Calculated properties

Ga on Al's site near the interface of amorphous Al2O3 on amorphous InGaZn4O7, 2.0 Å into the amorphous Al2O3 from interface 1, at a site bonded to 4 O by HISS (remark: one site in one model; shallow levels aren't counted) => charge state stable throughout the band gap of amorphous InGaZn4O7 0.00 e